Simulation summary

r2SCAN+rVV10//rev-vdW-DF2 predicts that *C<sub>2</sub>H<sub>4</sub> → *CH<sub>2</sub>CH + *H over Mo(111) (remark: the same calculation in rev-vdW-DF2 missed its lab check) has an E<sub>a</sub> from the adsorbed reactant of 0.73 eV and a transition-state energy relative to the gas-phase reactant of -1.06 eV.
r2SCAN+rVV10//rev-vdW-DF2 gives the reaction Me-amd* → CH3NC(CH3)NCH2* + H* on Ru(10-11) (Me-amd: N,N'-dimethylacetamidinate) (remark: the same calculation in rev-vdW-DF2 missed its lab check) an E<sub>a</sub> from the adsorbed reactant of 0.66 eV.